First-principles data

| compound | space group | method | result |
|---|---|---|---|
| Ti₂TlC MAX phase | - | r²SCAN | energy above the convex hull of competing phases -43 meV per atom; Fermi-level density of states 0.28 per eV per atom |
| triclinic Cs₁₂Zr₆AsF₃₃ | #1 | r²SCAN | energy above the convex hull of competing phases 21 meV per atom |
| monoclinic GaPSeS₃ | #14 | r²SCAN+rVV10 | energy above the convex hull of competing phases 11 meV per atom |
| tetragonal SnBrF₃ | #129 | rev-vdW-DF2 | energy above the convex hull of competing phases -3 meV per atom |